Lu3As2Te (P6_3/mmc, hexagonal) / phonons alone in r2SCAN, at 300 K / mean free path of electrons at 300 K in r2SCAN: 14.8 nm
ThCr2B6 (thorium chromium boride) (Immm, orthorhombic) / phonons alone in r2SCAN, at 300 K / mean free path of electrons at 300 K in r2SCAN: 11.8 nm
Li4PdPt3H4 (lithium palladium platinum hydride) (P4/mmm, tetragonal) / phonons alone in r2SCAN, at 300 K / mean free path of electrons at 300 K in r2SCAN: 26.8 nm
Ni-Pd-Be compound NiPd2Be3 (P4/mmm, tetragonal) / phonons alone in r2SCAN, at 300 K / mean free path of electrons at 300 K in r2SCAN: 18.5 nm
rocksalt ScSe (Fm-3m, cubic) / phonons alone in r2SCAN, at 300 K / mean free path of electrons at 300 K in r2SCAN: 1.7 nm
Ga-Al compound GaAl2 (R-3m, rhombohedral) / phonons alone in r2SCAN, at 300 K / mean free path of electrons at 300 K in r2SCAN: 12.5 nm
Hf-Cu-Al compound HfCuAl2 (P4/mmm, tetragonal) / phonons alone in r2SCAN, at 300 K / mean free path of electrons at 300 K in r2SCAN: 13.3 nm
K2Cd2SnAs (potassium cadmium tin arsenide) (P4mm, tetragonal) / phonons alone in r2SCAN, at 300 K / mean free path of electrons at 300 K in r2SCAN: 13.5 nm
LiSn3 (I4/mmm) / phonons alone in r2SCAN, at 300 K / mean free path of electrons at 300 K in r2SCAN: 4.1 nm
TaSb (P-6m2) / phonons alone in r2SCAN, at 300 K / mean free path of electrons at 300 K in r2SCAN: 34.5 nm
LuPd2Si2 (lutetium palladium silicide) (I4/mmm, tetragonal) / phonons alone in r2SCAN, at 300 K / mean free path of electrons at 300 K in r2SCAN: 7.8 nm
rhombohedral Ni3Se2 (R32, rhombohedral) / phonons alone in r2SCAN, at 300 K / mean free path of electrons at 300 K in r2SCAN: 11.8 nm
Ca-Ag compound CaAg2 (Imma, orthorhombic) / phonons alone in r2SCAN, at 300 K / mean free path of electrons at 300 K in r2SCAN: 20.5 nm
NaCa2Rh2H9 (P-3m1) / phonons alone in r2SCAN, at 300 K / mean free path of electrons at 300 K in r2SCAN: 10.9 nm
gamma-Nb4N3 / phonons alone in r2SCAN, at 300 K / mean free path of electrons at 300 K in r2SCAN: 3.4 nm
NaCl-type YAs / phonons alone in r2SCAN, at 300 K / mean free path of electrons at 300 K in r2SCAN: 30.5 nm